Simulation summary

We ran HSE06 ΔSCF on r2SCAN+rVV10 geometries on a surface Al atom (bonded to 5 O; 1.5 Å below the adsorbate-free surface's top heavy atom) beside intact adsorbed SiHCl3 on bare α-Al2O3(0001) (coverage 0.73 per nm²) (remark: its lab check passed, but had no case like this; its calibration, in a metal, may not carry over; at best metastable, as a reacted form is lower; a bond of the surface opens) and found that its Al 2p3/2 BE (vs. E_vac of the adsorbate-free surface, one-point calibration to experiment) is 78.81 eV.

We ran PBEsol ΔSCF on r2SCAN+rVV10 geometries on a surface Al atom (bonded to 6 Ni and 2 Al, and to N of the adsorbate; 0.2 Å above the adsorbate-free surface's top heavy atom; one of 2 alike) beside intact adsorbed SiH(NMe2)3 on bare NiAl(110) (coverage 1.08 per nm²) (remark: its lab check passed, but had no case like this; its calibration, in a metal, may not carry over; at best metastable, as a reacted form is lower) and found that its Al 2p3/2 BE (vs. EF, one-point calibration to experiment) is 72.72 eV.

We ran r2SCAN ΔSCF on r2SCAN+rVV10 geometries on a surface Al atom (bonded to 3 N, and to P of the adsorbate; level with the adsorbate-free surface's top heavy atom) beside intact adsorbed PH3 on AlN(10-10) (clean surface) (adsorption density 1.08 nm⁻²) (remark: its lab check passed, but had no case like this; its calibration, in a metal, may not carry over) and found that its Al 2p3/2 BE (vs. E_vac of the adsorbate-free surface, one-point calibration to experiment) is 77.93 eV.

When a surface Al atom (bonded to 9 Al, and to W of the adsorbate; level with the adsorbate-free surface's top heavy atom; Al-Al 2.76 to 2.86 Å, Al-adsorbate W 2.55 Å) beside reacted WF6 (split into F5W (on Al) and F (on Al)) on clean Al(111) (adsorption density 0.91 nm⁻²) is calculated with r2SCAN ΔSCF on r2SCAN+rVV10 geometries (remark: its lab check passed, but had no case like this; other products may be lower), the Al 2p3/2 BE (vs. EF, one-point calibration to experiment) is 72.20 eV, the binding energy offset of the aluminum 2p3/2 photoemission peak from the substrate's own peak is -0.45 eV, the initial-state component of the Al 2p3/2 binding energy shift with respect to the substrate line is -0.54 eV and the Al 2p3/2 final-state shift vs. the substrate line is 0.09 eV.

When an Al atom (in CH3AlCl; bonded to C and Cl, and to Co and 2 Si of the surface) of reacted AlMe2Cl (split into CH3AlCl (on Co and Si) and CH3 (on Si)) on bare CoSi2(111), ending in a Si-Co-Si trilayer (coverage 0.91 per nm²) is calculated with r2SCAN ΔSCF on r2SCAN+rVV10 geometries (remark: its lab check passed, but had no case like this; its calibration, in a metal, may not carry over; other products may be lower), the Al 2p3/2 BE (vs. EF, one-point calibration to experiment) is 73.16 eV.

When a surface Al atom (bonded to 6 Ru and 4 Al, and to B of the adsorbate; level with the adsorbate-free surface's top heavy atom) beside intact adsorbed BH3 on RuAl(110) (clean surface) (adsorption density 1.00 nm⁻²) is calculated with r2SCAN ΔSCF on r2SCAN+rVV10 geometries (remark: its lab check passed, but had no case like this; partly dissociated, with a bond stretched by over 18%; its calibration, in a metal, may not carry over), the Al 2p3/2 BE (vs. EF, one-point calibration to experiment) is 71.90 eV.

We ran RPBE ΔSCF on r2SCAN+rVV10 geometries on an Al atom (bonded to 3 C, and to O of the surface) of intact adsorbed AlEt3 on Ru(0001)-(2×2) with 0.25 ML of O in hcp sites (adsorption density 0.99 nm⁻²) (remark: its lab check passed, but had no case like this; its calibration, in a metal, may not carry over) and found that its Al 2p3/2 BE (vs. EF, one-point calibration to experiment) is 71.87 eV.

When an Al atom (bonded to 3 C, and to O of the surface) of intact adsorbed AlMe3 on MgO(100) (clean surface) (adsorption density 0.71 nm⁻²) is calculated with HSE06 ΔSCF on r2SCAN+rVV10 geometries (remark: its lab check passed, but had no case like this; its calibration, in a metal, may not carry over), the Al 2p3/2 BE (vs. E_vac of the adsorbate-free surface, one-point calibration to experiment) is 76.75 eV.

We ran PBEsol ΔSCF on r2SCAN+rVV10 geometries on an Al atom (bonded to O and 2 C, and to 2 O of the surface) of intact adsorbed AlMe2(OiPr) on hydroxylated monoclinic HfO2(-111), with 2.3 terminal OH and 2.3 bridging OH per nm² (coverage 0.76 per nm²) (remark: its lab check passed, but had no case like this; its calibration, in a metal, may not carry over) and found that its Al 2p3/2 BE (vs. E_vac of the adsorbate-free surface, one-point calibration to experiment) is 78.13 eV.

When an Al atom (in CH3AlCl; bonded to C and Cl, and to 2 Si of the surface) of reacted AlMe2Cl (split into CH3AlCl (on Si) and CH3 (on Si)) on bare Si(100), with buckled dimers (p(2×2)) (coverage 0.85 per nm²) is calculated with HSE06 ΔSCF on r2SCAN+rVV10 geometries (remark: its lab check passed, but had no case like this; its calibration, in a metal, may not carry over; other products may be lower), the Al 2p3/2 BE (vs. E_vac of the adsorbate-free surface, one-point calibration to experiment) is 77.83 eV.

We ran HSE06 ΔSCF on r2SCAN+rVV10 geometries on an Al atom (in C2H8AlHfO3; bonded to 2 O and 2 C) of the adsorbed product of the step Hf-O-H* + AlMe3 → Hf-O-AlMe2* + CH4 (earlier: HfCl4 binds at O-H and loses Cl as HCl, then H2O replaces the grafted group's Cl with OH, releasing HCl (three times)) on hydroxylated α-cristobalite SiO₂(101) (single silanols, 4.9 OH/nm²) (adsorption density 0.61 nm⁻²) (remark: its lab check passed, but had no case like this; its calibration, in a metal, may not carry over; the product may have lower forms) and found that its Al 2p3/2 BE (vs. E_vac of the adsorbate-free surface, one-point calibration to experiment) is 78.78 eV.

When an Al atom (bonded to 3 N) of gaseous tris(diethylamido)aluminium (Al(NEt2)3) (isolated molecular species) is calculated with HSE06 ΔSCF on r2SCAN+rVV10 geometries (remark: its lab check passed, but lacked some of these elements; its calibration, in a metal, may not carry over), the Al 2p3/2 binding energy (referenced to the vacuum level, calibrated to one measured line) is 78.51 eV.